| compound | symmetry | system | method | remark | result |
|---|---|---|---|---|---|
| HfZrO4 (hafnium zirconium oxide) | Pc, No. 7 | tungsten substitutional on hafnium adjacent to an yttrium substitutional on hafnium, polar orthorhombic phase, Hf and Zr in alternate (001) planes, charge 0, spin 1/2, about C1 symmetry, nucleus: Zr with 7 O at 2.02 to 2.27 Å, 3.41 Å from the atom with the most spin | PBEsol on HSE06 geometries | not checked against measurements; the sign means little, as η is near 1 | quadrupolar coupling constant of ⁹¹Zr 23.4 MHz |
| monoclinic ZrO2 | P21/c, No. 14 | germanium substitutional on zirconium adjacent to a magnesium substitutional on zirconium, charge -1, spin 1/2, about C1 symmetry, nucleus: Zr with 7 O at 2.04 to 2.29 Å, 6.69 Å from the atom with the most spin | r²SCAN on HSE06 geometries | this charge is never the stable one | quadrupolar coupling constant of ⁹¹Zr -24.2 MHz; Voronoi atomic spin population ρ 0.001 electrons |